Calculated properties

r2SCAN+rVV10 run on Hf1 Ni1 Te4 (P2₁/m, monoclinic) finished: magnetic moment = 0.00 μB/atom
DFT-r2SCAN run on BaSnMoO6 (Pc) finished: magnetic moment = 0.00 μB/atom
DFT-r2SCAN run on La1 Ni1 (Cmcm, orthorhombic) finished: magnetic moment = 0.00 μB/atom
DFT-r2SCAN run on Ba1 O1 (I4/m, tetragonal) finished: magnetic moment = 0.00 μB/atom
r2SCAN+rVV10 run on Mg2HgO3 (P3m1) finished: magnetic moment = 0.00 μB/atom
DFT-r2SCAN run on ordered Cs₂Te₀.₂₅Se₀.₇₅ (Pm-3m, cubic) finished: magnetic moment = 0.00 μB/atom
r2SCAN+U run on Mg1 O3 V2 (P-3m1, trigonal) finished: magnetic moment = 0.00 μB/atom
DFT-r2SCAN run on ordered V₃As₀.₅P₀.₅ (Pm-3, cubic) finished: magnetic moment = 0.00 μB/atom
DFT-r2SCAN run on C1 O3 Sr1 (Cmcm, orthorhombic) finished: magnetic moment = 0.00 μB/atom
DFT-r2SCAN run on Ga1 Ir1 Sc1 Zn1 (Pmn2₁, orthorhombic) finished: magnetic moment = 0.00 μB/atom
vdW-DF3-opt2 run on Al2 As1 Mg1 Sb1 Se4 (P3m1, trigonal) finished: magnetic moment = 0.00 μB/atom
r2SCAN+rVV10 run on Ga2 Se1 (P-1, triclinic) finished: magnetic moment = 0.00 μB/atom
r2SCAN+rVV10 run on Ge1 Te3 Zr1 (Fdd2, orthorhombic) finished: magnetic moment = 0.00 μB/atom
DFT-r2SCAN run on Mg2 O4 Si1 (Cmc2₁, orthorhombic) finished: magnetic moment = 0.00 μB/atom
DFT-r2SCAN run on Li2O (P-62m) finished: magnetic moment = 0.00 μB/atom
DFT-r2SCAN run on Co1 Cr1 P3 Pd1 Sr1 (P2/c, monoclinic) (remark: the magnetic order is undecided) finished: magnetic moment = 0.05 μB/atom
DFT-r2SCAN run on O4 Pt1 Si1 (R-3m, rhombohedral) finished: magnetic moment = 0.00 μB/atom
DFT-r2SCAN run on Zn2HfGeO6 (Pna21) finished: magnetic moment = 0.00 μB/atom
r2SCAN+rVV10 run on Bi2 Se5 Si1 (P2₁/c, monoclinic) finished: magnetic moment = 0.00 μB/atom
DFT-r2SCAN run on BiRuO3 (Cc) finished: magnetic moment = 0.20 μB/atom
DFT-r2SCAN run on Ag3 Ba1 P1 (P6₃/mmc, hexagonal) finished: magnetic moment = 0.00 μB/atom
DFT-r2SCAN run on PtAu2O5 (P21/c) finished: magnetic moment = 0.00 μB/atom
DFT-r2SCAN run on Co3 Ga8 Mn1 (P4/mmm, tetragonal) (remark: the magnetic order is undecided) finished: magnetic moment = 0.00 μB/atom
r2SCAN+rVV10 run on In2 Pd1 Se6 Si1 (P2/c, monoclinic) finished: magnetic moment = 0.00 μB/atom
DFT-r2SCAN run on LaCo2Ir2B4 (P-4) finished: magnetic moment = 0.00 μB/atom
DFT-r2SCAN run on B2 Ca1 Co2 La1 Ni6 (Cmmm, orthorhombic) finished: magnetic moment = 0.00 μB/atom
r2SCAN+rVV10 run on Cu2CSe3 (Imma) finished: magnetic moment = 0.00 μB/atom
r2SCAN+rVV10 run on Ag5 S3 (P2₁, monoclinic) finished: magnetic moment = 0.00 μB/atom
DFT-r2SCAN run on V6BiP (F4132) finished: magnetic moment = 0.00 μB/atom
DFT-r2SCAN run on Al2 Mg1 O6 Ti1 (P-3m1, trigonal) finished: magnetic moment = 0.00 μB/atom
DFT-r2SCAN run on Mg2WFe (P4/nmm) (remark: the magnetic order is undecided) finished: magnetic moment = 0.68 μB/atom
DFT-r2SCAN run on Ca3 O5 Ti1 (R-3m, rhombohedral) finished: magnetic moment = 0.00 μB/atom